formula & space group & system & method & remark & result \\
\hline
monoclinic As$_2$Ga$_2$ORb$_2$ & C2/m & - & optB88-vdW & - & electron effective mass 0.26 electron masses \\
Fe5Co3 & I4/mmm & - & HSE06 & doubtful: it includes the strain energy of another functional's geometry & formation energy -0.31 eV per atom \\
orthorhombic Cu$_5$GePt$_2$ & Pbam & neutral antisite copper on the germanium sublattice (Cu$_\text{Ge}$), 32 atoms/cell & PBEsol & - & density of states within about 0.4 eV of the Fermi level 0.293 states/eV per atom \\
trigonal Ag$_3$AlGa$_2$S$_6$ & P31m & - & PBEsol & - & transverse speed of sound in a polycrystal 2.428 km/s; elastic Debye temperature 308.1 K \\
monoclinic Al$_4$As$_2$CdSb$_2$Se & Pm & - & PBEsol & - & density 4.366 g/cm³; mean distance to the nearest neighbour 2.519 Å; lattice constant a 7.272 Å; lattice constant b 4.212 Å; lattice constant c 17.37 Å; β of the conventional cell 97.98 ° \\
trigonal Pt$_3$S$_2$Se$_8$Sn$_2$ & P3m1 & tellurium on the sulfur site (Te$_\text{S}$) (next to 3 Pt), substitution level 1/6 & HSE12 & - & density of states within about 0.4 eV of the Fermi level 0.051 states/eV per atom \\
VSnS2Se2 & P-3m1 & Ga substituting for V, 1 in 4 & r2SCAN & - & density of states within about 0.4 eV of the Fermi level 0.313 states/eV per atom; spin polarisation near the Fermi level 71.97 %; net spin moment of the cell 2.252 μB; largest spin moment on one atom 1.220 μB \\
rhombohedral BiI$_6$InNa$_2$ & R3 & neutral vacant sodium site (Va$_\text{Na}$) (site 2 of 2), 40 atoms/cell & HSE06 & - & calculated widest gap near the Fermi level 1.760 eV; calculated gap between filled and empty levels 0.000 eV \\
tetragonal Mo$_5$Nb$_4$ & I4/mmm & hafnium on the niobium site (Hf$_\text{Nb}$), substitution level 1/12 & r2SCAN & - & density of states within about 0.4 eV of the Fermi level 0.615 states/eV per atom \\
rhombohedral Ba$_4$SSe$_3$ & R$\bar{3}$m & (11$\bar{2}$0) face, slab thickness = 9.2 Å & LDA & - & ionization energy 3.87 eV \\
monoclinic Li$_2$O$_3$Pb & C2/c & (0 1 0) face, slab thickness = 9.3 Å & LDA & - & calculated smallest direct gap 1.275 eV \\
ZrTi2WN2 & Amm2 & (010) surface, 13.8 Å film & LDA & - & density of states within about 0.2 eV of the Fermi level 0.753 states/eV per atom \\
trigonal Ba$_3$PoSe$_2$ & P$\bar{3}$m1 & (10$\bar{1}$0) face, slab thickness = 16.4 Å & HISS+SOC & - & electron affinity 2.48 eV \\
orthorhombic CaGa$_4$O$_8$Sr & Imm2 & neutral calcium interstitial (Ca$_\text{i}$), 28 atoms per supercell, pure elements as reference & SevenNet-l3i5+D3(BJ) (machine-learned potential) & - & formation energy -0.83 eV \\
monoclinic Au$_8$CuGe$_2$ & C2/m & - & PBEsol & - & formation energy 0.03 eV per atom \\
tetragonal MgPt$_2$Ta & P4/mmm & (1 1 0) face, slab thickness = 6.1 Å & PBEsol & doubtful & density of states within about 0.2 eV of the Fermi level 0.581 states/eV per atom \\
orthorhombic GeO$_4$Sn & Cmmm & iron on the germanium site (Fe$_\text{Ge}$), substitution level 1/8 & r2SCAN+rVV10 & - & net spin moment of the cell 4 μB; largest spin moment on one atom 3.261 μB \\
trigonal Ag$_2$HO$_4$P & P3$_1$12 & cadmium on the silver site (Cd$_\text{Ag}$) (5-fold site), substitution level 1/6 & r2SCAN & - & lattice constant a 6.344 Å; lattice constant c 8.345 Å; mean distance from the doped site to its 2 nearest neighbours 2.289 Å; change in volume per atom 1.488 % \\
RhCo & P-3m1 & (10-10) surface, 11.3 Å film & r2SCAN & - & magnetic moment 1.21 μB per atom \\
Si2GeSn & R3m & Sb substituting for Sn (site 1 of 2), 1 in 8 & PBEsol & - & density of states within about 0.4 eV of the Fermi level 0.186 states/eV per atom \\
hexagonal AgPd$_2$Zn$_6$ & P$\bar{6}$2m & (10$\bar{1}$0) face, slab thickness = 19.2 Å & HISS & doubtful: it includes the strain energy of another functional's geometry & surface energy 1.23 J/m² \\
orthorhombic BaGa$_4$O$_8$Sr & Imm2 & tin on the gallium site (Sn$_\text{Ga}$), substitution level 1/8 & r2SCAN & - & calculated widest gap near the Fermi level 2.196 eV; calculated gap between filled and empty levels 0.395 eV \\
δ-Al$_3$Pd$_2$ & - & indium on the palladium site (In$_\text{Pd}$), substitution level 1/18 & HSE06 & - & density of states within about 0.4 eV of the Fermi level 0.184 states/eV per atom \\
Co2WSi2 & I4/mmm & (100) surface, 5.3 Å film & r2SCAN & - & density of states within about 0.2 eV of the Fermi level 0.780 states/eV per atom \\